Computed values

Rh3Au (Pm-3m) by r2SCAN meta-GGA => density 14.21 g/cm³, mean distance to the nearest neighbour 2.754 Å, lattice constant a 3.895 Å, mean distance from Au to its 12 nearest neighbours 2.754 Å, mean distance from Rh to its 12 nearest neighbours 2.754 Å
indium antimonate (InSbO4) (C2/m) by r2SCAN meta-GGA => density 5.873 g/cm³, mean distance to the nearest neighbour 1.960 Å, lattice constant a 13.15 Å, lattice constant b 3.950 Å, lattice constant c 6.824 Å, β of the conventional cell 106.4 ° [lab value: InSbO4 (tetragonal, P42/mnm): density 6.89 g/cm³ (calculated from lattice parameters)]
YCo2P2 (I4/mmm) by r2SCAN meta-GGA => density 6.489 g/cm³, mean distance to the nearest neighbour 2.373 Å, lattice constant a 3.836 Å, lattice constant c 9.344 Å, mean distance from the Co site to its 4 nearest neighbours 2.224 Å
VZrCN (I41md) by r2SCAN meta-GGA => density 6.458 g/cm³, mean distance to the nearest neighbour 2.123 Å, lattice constant a 4.434 Å, lattice constant c 8.799 Å, mean distance from the Zr site to its 6 nearest neighbours 2.232 Å
Ta5Al (Cmmm) by r2SCAN meta-GGA => density 14.62 g/cm³, mean distance to the nearest neighbour 2.815 Å, lattice constant a 4.520 Å, lattice constant b 13.62 Å, lattice constant c 3.439 Å, mean distance from the Ta site to its first shell of neighbours 3.009 Å
BaAgSi (P63/mmc) by r2SCAN meta-GGA => density 5.392 g/cm³, mean distance to the nearest neighbour 2.892 Å, lattice constant a 4.432 Å, lattice constant c 9.897 Å, mean distance from the Ag site to its 3 nearest neighbours 2.559 Å
TiFe (Cmmm) by DFT (PBEsol) => density 6.826 g/cm³, mean distance to the nearest neighbour 2.495 Å, lattice constant a 2.945 Å, lattice constant b 12.77 Å, lattice constant c 4.027 Å, mean distance from the Ti site to its 12 nearest neighbours 2.670 Å [lab value: TiFe (CsCl type, Pm-3m): density 6.5 g/cm³]
InBP2 (Pmc21) by r2SCAN meta-GGA => density 4.393 g/cm³, mean distance to the nearest neighbour 2.136 Å, lattice constant a 3.562 Å, lattice constant b 6.564 Å, lattice constant c 6.066 Å, mean distance from the In site to its 4 nearest neighbours 2.512 Å
K2CrH5 (P4/mmm) by HSE06 hybrid DFT (remark: not the ground state) => density 1.737 g/cm³, mean distance to the nearest neighbour 2.008 Å, lattice constant a 6.001 Å, lattice constant c 3.589 Å, mean distance from K to its 10 nearest neighbours 2.845 Å
LiGeNO (Pmmn) by r2SCAN meta-GGA => density 5.255 g/cm³, mean distance to the nearest neighbour 1.975 Å, lattice constant a 2.874 Å, lattice constant b 4.019 Å, lattice constant c 5.996 Å, mean distance from the Ge site to its 6 nearest neighbours 1.982 Å
cubic antiperovskite Ca3AuN, under uniaxial strain of -2.4% in the [001] direction by r2SCAN meta-GGA => density 5.026 g/cm³, mean distance to the nearest neighbour 2.577 Å, shortest distance from Ca to its first shell of neighbours 2.345 Å, longest distance from Ca to its first shell of neighbours 2.415 Å, mean transverse strain 0.501 %
Ir7Zn (Fm-3m) by r2SCAN meta-GGA => density 20.75 g/cm³, mean distance to the nearest neighbour 2.712 Å, lattice constant a 7.672 Å, mean distance from the Zn site to its 12 nearest neighbours 2.712 Å